First-principles data

Cs2PbF6 (P-3m1) by LDA (remark: without LO-TO splitting) -> top zone-centre optical mode 507 cm^-1
AlB (#160) by HISS -> near-Fermi-level density of states (DOS, window half-width ≈ 0.2 eV) 0.157 states/eV per atom, mean carrier speed at the Fermi energy 13.85 10⁵ m/s
Hf2Mn3Ga (#166), +1% equibiaxial strain in (0001) by HSE (remark: without LO-TO splitting) -> top zone-centre optical mode 332 cm^-1
Li2AgAsS4 (#121), +4.5% (100) biaxial strain, out-of-plane dimension fixed by MS2 -> computed bandgap 1.7 eV